Calculated properties

orthorhombic InAl3PAs3 [Pmm2, no. 25]
functional: DFT-PBEsol
remark: doubtful
mean high-frequency relative permittivity: 10.14
polarization-averaged long-wavelength refractive index: 3.184

tetragonal Cd2OTe [I-42d, no. 122], biaxially strained by +3% in the (001) plane, cell otherwise fixed
functional: DFT-r2SCAN
remark: without LO-TO splitting
highest optical phonon frequency at Γ: 367 cm-1